Sc2SnS4 (Cmcm); r2SCAN; effective mass of electrons: 0.68 m_0
ordered In4.5Ga0.5Sn (Pmmm); r2SCAN; elastic stiffness constant C11: 51.2 GPa; elastic stiffness constant C12: 39.9 GPa; elastic stiffness constant C13: 39.9 GPa; elastic stiffness constant C22: 51.1 GPa; elastic stiffness constant C23: 35.5 GPa; elastic stiffness constant C33: 63.4 GPa
Sr6BiSb2I3 (C2/m); r²SCAN+rVV10; ΔE_f: -1.5 eV atom⁻¹
K2Mn3V2O8(OH)2 (C2/m); r²SCAN+U; mean Bader basin volume V_Bader of K: 19.3 Å^3; mean Bader basin volume V_Bader of Mn: 9.7 Å^3; mean Bader basin volume V_Bader of V: 7.6 Å^3; mean Bader basin volume V_Bader of O: 15.5 Å^3; mean Bader basin volume V_Bader of H: 1.9 Å^3
Y2AgO2 (I4/mmm); r2SCAN; density of states at the Fermi energy: 0.17 per eV per atom
GaAsO3 (Pcca); r2SCAN; energy above the convex hull: 128 meV atom⁻¹; atomization energy per atom: 4.39 eV atom⁻¹; volumetric mass density: 5.06 g/cm³
La3CBi (Pm-3m); r²SCAN+rVV10; density of states at the Fermi energy: 0.73 per eV per atom
KSrZnF6 (Imma); r2SCAN; ΔE_f: -3.0 eV atom⁻¹
Ba2RhPt3Bi4 (P-4m2); r²SCAN+rVV10; calculated E_gap: 0.0 eV
Ra3Ti3O8 (P-1); HSE06; calculated E_gap: 0.7 eV
Ta3Cu (Cmmm); r2SCAN; maximum ρλ over the transport axes: 11.9 ×10⁻¹⁶ Ω m²
Cs4PbCl6 (R-3c); r²SCAN shifted to the HSE06 gap + spin-orbit coupling; photon energy hν at the 1 per micron onset of direct absorption: 4.47 eV; calculated onset energy in excess of the band gap E_g: 0.00 eV; photon energy hν at the 10 per micron onset of direct absorption: 4.47 eV; coefficient of direct absorption for 589 nm light: 0.00 per μm; ideal solar cell efficiency η (thickness L = 0.5 μm, direct absorption): 0.0 %